Computed values

When GaCd2CuS4 (#8) is calculated with HSE06 with spin-orbit coupling where it matters, at 300 K, the electron density-of-states effective mass (HSE06) is 0.19 m₀.
When SrMg3Zn2 (P6/mmm) is calculated with r2SCAN, for the best-conducting or the mean polarisation, the ħω_p of the lowest plasmon (most conductive polarisation or polarisation average) is 10.64 eV.
When RhLa6O12 (#148) is calculated with DFT-r2SCAN (remark: the magnetic order is undecided), the maximum magnetic moment on an individual atom is 1.31 μ_B, the saturation magnetization is 0.12 T and the magnetic energy difference ΔE = E_other − E_FM (lowest-energy other order) is 0.0 meV per magnetic atom.
We ran r2SCAN+rVV10 on Hg3MgS4 (#121) and found that its shear modulus μ is 15 GPa and its Young's modulus is 40 GPa.
We ran r2SCAN+U on Fe2PbO4 (#40) and found that its shear modulus μ is 24 GPa and its Young's modulus is 64 GPa.
We ran DFT-r2SCAN on the (10-11) surface of Y6Sc7Te8Se6 (R-3) and found that its work function φ is 3.22 eV.
When GaMg3N (#221) is calculated with phonons alone in r2SCAN, at 300 K, the r2SCAN electron mean free path at 300 K, including any spin-orbit correction is 12.7 nm and the intrinsic (phonon-limited) resistivity ρ at 300 K is 13.39 μΩ-cm.
We ran DFT-r2SCAN on Ti8C4N3 (#12) and found that its shear modulus μ is 182 GPa and its Young's modulus is 439 GPa.
We ran DFT-r2SCAN on AgTe3 (#139) and found that its magnetic moment per atom is 0.00 μB per atom.
When the (1 1 0) face of L21 AlZrNi2 (no spin) is calculated with DFT-r2SCAN, the work function φ is 3.86 eV.
When Ti5Hf3N10 (#12) is calculated with DFT-r2SCAN, the bulk modulus B is 257 GPa.
We ran r2SCAN+D4 with independent particles and HSE06's gap, at long wavelengths on GeS2 (P42/nmc) and found that its static birefringence Δn (IPA) is 0.023 and its zero-frequency IPA refractive index n(0) is 2.39. As measured, GeS2 (amorphous) has a refractive index of 2.1635 (at 532 nm).